Simulation summary

With rev-vdW-DF2, we obtain for K2TlLi3I3Br3 (space group Cm) (remark: doubtful: it includes the strain energy of another functional's geometry) a mixing energy relative to TlLiIBr and KLiIBr in the R3m structure of 0.021 meV/atom.